Σ5 (210)[001] symmetric tilt grain boundary in CsCl-type NiAl, pulled perpendicular to the grain boundary at 0 K, cross-sectional lattice fixed, 88 sites, minimum width 5.7 Å, boundaries spaced 14 Å, plane waves to 450 eV, strain counted from the clean bicrystal by r²SCAN -> distance between the Al-Ni neighbours that the load stretches most (at 0% strain) 2.64 Å, centre-to-nearest-nucleus radius of the biggest void at 0% elongation 1.9 Å